Compound; Space group; System; Functional; Remark; ¹¹⁵In HFC tensor principal value closest to zero [MHz]; A(¹¹⁵In) principal value (second largest in magnitude) [MHz]; ¹¹⁵In HFC tensor principal value of greatest magnitude [MHz]
zinc-blende InP; F-43m; P on In's site, charge +1, spin 1/2, about C3v symmetry, nucleus: In with 4 P at 2.56 Å, 6.46 Å from the atom with the most spin, mean of 3 alike; HSE06; "its structure isn't quite that of the measured centre; the isotropic part lacks core polarization"; 39.5; 39.8; 46.8
bixbyite indium oxide; Ia-3; complex of an indium vacancy and nitrogen at the oxygen position, charge +1, spin 1/2, on the In site with 6 O at a mean 2.19 Å, about C1 symmetry, nucleus: In with 6 O at 2.14 to 2.25 Å, 3.0 Å from the atom with the most spin; HSE06; "this charge is never the stable one; rough, as it's sensitive to the k-mesh; the isotropic part lacks core polarization"; 145; 145; 163